Computed values

Task: estimate the PBEsol result for EuGe2-type CaSi2 (P-3m1).
Answer: elastic tensor component C33 68.90 GPa, elastic tensor component C44 43.76 GPa, highest phonon frequency at q = 0 for the cell used in the calculation 438.5 cm^-1, Hill-averaged Poisson ratio 0.265, longitudinal wave velocity of the polycrystalline aggregate 6.576 km s⁻¹ and shear sound speed (polycrystalline) 3.717 km s⁻¹

Task: estimate the MACE-MPA-0 (machine-learned potential) result for SnPb2CGe2 (I-4m2) (+3.6% shear strain between [001] and [110]).
Answer: energy relative to the unstrained structure 2.824 meV atom⁻¹ and shear stress 0.958 GPa

Task: estimate the PET-OMat-S+D3(BJ) (machine-learned potential) result for KHBr2 (P63/mmc).
Answer: volume per atom 35.9 Å^3/atom

Task: estimate the HSE06 result for Al2AgO3Br (Cm).
Answer: incompressibility 64 GPa

Q: What does r2SCAN give for ordered Hf0.5Ti0.5MoN (Pm)?
A: The volume per atom is 12.7 Å^3/atom.

Task: estimate the r2SCAN result for InZnSm2 (P4/mmm).
Answer: magnetization M 3.00 Bohr magnetons per atom

Task: estimate the GFN1-xTB (tight binding) result for ordered In0.25Al0.75P (I-42m).
Answer: volume per atom 22.6 Å^3/atom

Q: What does M08-HX give for In4GaAl3Sb8 (P-4m2)?
A: The calculated lowest direct band-gap energy E_dir is 3.156 eV.

Task: estimate the r2SCAN result for Al2Co4NbTi (Pmm2) (remark: doubtful: the average over energy may be far from the value at the Fermi level itself, and can even change the other way).
Answer: DOS within ~0.2 eV of E_F 0.869 states/eV per atom

Q: What does HSE06 give for RuTi3 (Immm) ((001)-plane biaxial strain: -2%)?
A: The volume per atom is 15.2 Å^3/atom.

Q: What does PBEsol+DMFT give for NbHf3CN3 (Pmm2)?
A: The maximum PM-phase persistent d-shell moment is 0.104 μB, the highest instantaneous on-site magnetic moment of the d electrons is 1.635 μB and the quasiparticle mass renormalization is 1.047.

Q: What does r²SCAN+rVV10 give for HfTeH2 (R-3m) (remark: doubtful: the gap is so narrow that the bands may be inverted)?
A: The direction-averaged hole mass m_h (harmonic mean) is 0.287 m₀.